Computed values

When a ferroelectric o-phase (Pca21) HfO₂ (001) layer between two grounded Au (111) contacts (8 cation layers, mismatch taken up by straining the fcc Au, abrupt interfaces, no domain walls, P = 0 taken at cubic fluorite) is calculated with r²SCAN+rVV10 (remark: not checked against measurements), the average out-of-plane polar displacement of cations relative to anions in the bulk is 0.29 Å.

When an isolated slab with 6 metal-atom layers built from bulk P42/nmc HfO₂ in the (101) orientation (orientation given for a 3.6 × 3.6 × 5.2 Å bulk cell, 1×2 slab cell, adsorbate-free) is calculated with one-shot HSE06 on r²SCAN+rVV10 orbitals and geometries (remark: not checked against measurements; it may have no barrier to the lower form; only metastable; the k-mesh can miss a band edge), the bulk-referenced electron affinity (average of the two surfaces) is 1.95 eV.

When Ti at the Σ11 (113)[1-10] symmetric tilt grain boundary in fcc Cu (on Cu sites, solute coverage 4.72 atoms/nm²) is calculated with r²SCAN + Landauer transport (remark: this method missed its lab check on pure metals' clean boundaries; may not be converged), the ΔγGB (specific resistance change from the clean GB) is 0.68 fΩ m², the AR is 0.745 fΩ m², the 1 − T̄ (T̄ = mean electron transmission probability) is 45.8 % and the conductance per area from the Landauer formula is 0.6145 ×10¹⁵ S/m².

When an O atom (bonded to 1 In and 3 Zn; 2.54 Å from the defect) at interstitial H (charge -1; as H on metal; nearest metals In at 1.9 Å, Zn at 1.9 Å, Zn at 2.4 Å, In at 2.5 Å and Ga at 3.2 Å) in amorphous 5:1:6 indium-gallium-zinc oxide is calculated with HSE06 on r²SCAN geometries (remark: such values missed their lab check; a learned potential made the glass; usually not the lowest form at this charge), the C_Q(¹⁷O) is 3.81 MHz.

We ran rev-vdW-DF2 on NH₃ on the (111) surface of iridium precovered with 7.8 oxygen atoms per nm² (surface cell area 1.03 nm²) (remark: this method missed its lab check on clean surfaces) and found that its E_ads (negative if bound) is -1.22 eV and its adsorption energy penalty vs. the clean surface (positive = weaker binding) is 0.09 eV.

When an O atom (neighbours Zn at 2.02 Å (which has 4 O), In at 2.10 Å (5 O), In at 2.14 Å (4 O), In at 2.21 Å (5 O); 2.66 Å from the defect) at an O vacancy (charge +1; the missing O was bonded to 3 In; nearest metals In at 1.9 Å, In at 2.0 Å, In at 2.2 Å, Zn at 3.1 Å and In at 3.2 Å) in InGaZnO₄ with an amorphous structure is calculated with LAK on r²SCAN geometries (remark: a learned potential made the glass; it may ionize in a larger cell; this form is never the stable one in HSE06), the s-like net spin within the atom's PAW radius is 0.009 electrons and the p spin population ρp inside the atom's PAW sphere is 0.076 electrons.

When (111) cleavage through a layer of substitutional Pt on Al sites in cubic aluminum (No. 225) (1 Pt per 4 primitive in-plane unit cells (planar density 3.63 × 10¹⁴ cm⁻²), electrically neutral cell, fracture plane between layers initially 2.30 Å apart) is calculated with r²SCAN+rVV10 on r²SCAN geometries (remark: not checked against measurements), the change in rigid work of separation per Pt atom relative to the pure crystal is 0.24 eV, the maximum traction under rigid separation (estimated at the r2SCAN peak-traction opening) is 15.5 GPa and the peak traction change Δσ_max/σ_max,0 relative to the pure crystal (estimated at the r²SCAN peak opening) is 10.7 %.

When wurtzite ZnO with Mg on 50% of the cation sites ((0001) film at +3% biaxial strain, one quasi-random Zn24Mg24O48 cell, single domain) is calculated with r²SCAN+rVV10 (remark: this method missed its lab check), the effective d33 of a film clamped by its substrate, along the film normal is 32.93 pm/V.

When the removal of one surface atom as SiF(g) on Cl-passivated Si(111) (one Cl per top Si atom) in which 5.2 Cl/nm² have been swapped for F (1.15 nm² surface cell) is calculated with RPBE//r²SCAN+rVV10 (remark: not checked against measurements; an upper bound), the energy of removal at the most favourable site found, using surface ligands where any are needed is 5.01 eV.

When the N_O-C_Al complex in α-alumina (No. 167) (lowest-energy structure taken separately for each charge) is calculated with r2SCAN (remark: not checked against measurements), the P_min (q = 0), lowest principal value of the elastic dipole tensor Pij (P > 0 for expansion) is -4.5 eV, the middle principal value of the elastic dipole tensor Pij at q = 0 (positive = expands the crystal) is -2.0 eV and the P1 in the 0 charge state (elastic dipole principal values ordered P1 ≥ P2 ≥ P3, positive for dilatation of the crystal) is 9.8 eV.

When wurtzite Al₀.₈₃Sc₀.₁₇N with 16.7% In on the cation sublattice (zero pressure, one Al₃₂Sc₈In₈N₄₈ SQS) is calculated with HSE06, the open-circuit longitudinal sound velocity along the c axis is 8.66 km s⁻¹.

We ran a collision-limit estimate on CCSD(T)//PBE0-D3(BJ) on the gas-phase reaction Ge(CF3)Cl3 → GeCl3 + CF3 (remark: not checked against measurements) and found that its log10 of an upper bound on the high-pressure rate constant in s⁻¹ at 200 °C is -12.5, its log10 of an upper bound on the high-pressure rate constant in s⁻¹ at 300 °C is -6.9 and its log10 of an upper bound on the high-pressure rate constant in s⁻¹ at 400 °C is -3.0.